Simulation summary

Task: estimate the GAM result for the yttrium aluminum iron iodide Y₂AlFeI₂ [#8].
Answer: DOS within ~0.4 eV of EF 0.780 states/eV per atom, spin polarization near EF -40.58 % and largest single-site spin moment (m_max) 2.307 μB

Task: estimate the vdW-DF3-opt1 result for the neutral B interstitial (Bᵢ) in CuAgAuY₃Mg₃ [#143] (periodic cell with 27 atoms).
Answer: DOS within ~0.4 eV of EF 0.761 states/eV per atom

Task: estimate the TASK result for a Sb-on-P substitution (Sb(P)) in hexagonal copper(I) phosphide (site fraction 1/6).
Answer: DOS within ~0.4 eV of EF 0.127 states/eV per atom

Q: What does r²SCAN give for a neutral Zn-on-Hf antisite in HfPd5Zn [P4/mmm] (28-atom cell)?
A: The DOS within ~0.4 eV of EF is 0.546 states/eV per atom.

Q: What does LAK give for intermetallic Hf₆RuAl₂ [#189]?
A: The DOS within ~0.4 eV of EF is 0.852 states/eV per atom.

Q: What does HSE12s give for a Fe-on-Co substitution (Fe(Co)) in intermetallic TaCoCuAl [#99] (site fraction 1/8)?
A: The DOS within ~0.4 eV of EF is 0.391 states/eV per atom.

Q: What does r²SCAN give for a Li-on-Pd substitution (Li(Pd)) (next to 7 Mg, 6 Pd and 1 Sn) in intermetallic Mg₅Pd₆Sn [#10] (site fraction 1/12)?
A: The DOS within ~0.4 eV of EF is 0.350 states/eV per atom.

Q: What does HSE06 give for a Sb-on-Bi substitution (Sb(Bi)) in intermetallic Ti₆PdBi [#200] (site fraction 1/4)?
A: The DOS within ~0.4 eV of EF is 0.674 states/eV per atom.

Task: estimate the HSE06 result for intermetallic Au₄Ga₃Sn₃ [#156] (remark: doubtful).
Answer: DOS within ~0.4 eV of EF 0.305 states/eV per atom

Task: estimate the r²SCAN result for In substituting for Al in HfRh4Zn2Al [P4/mmm] (1 in 4).
Answer: DOS within ~0.4 eV of EF 0.234 states/eV per atom

Q: What does SOGGA give for a Bi-on-Sb substitution (Bi(Sb)) in nickel tin antimonide NiSnSb [#166] (site fraction 1/8)?
A: The DOS within ~0.4 eV of EF is 0.505 states/eV per atom.

Q: What does HSE06 give for Cl substituting for S in LaYPS [R3m] (1 in 7)?
A: The DOS within ~0.4 eV of EF is 0.304 states/eV per atom.